Bi2In4S9 (P-3c1) was studied in r2SCAN, where its Bi 6s orbital occupancy per atom equals 2.0, its occupied Bi 6s band center relative to the valence band maximum equals -9.78 eV, its Bi 6p orbital occupancy per atom equals 2.1, its In 5s orbital occupancy per atom equals 0.9, its occupied In 5s band center relative to the valence band maximum equals -6.12 eV and its In 5p orbital occupancy per atom equals 1.5.